Computed values

PET-OMat-S (machine-learned potential) predicts that FePt2Co [#47] has a lowest optical phonon frequency at Γ (imaginary shown as negative) of 95.96 1/cm.
rigid-ion Morse (force field) predicts that spinel ZnCr2O4 (-2.4% equibiaxial strain in (001)) (remark: not the ground state) has a lowest optical phonon frequency at Γ (imaginary shown as negative) of 151.0 1/cm.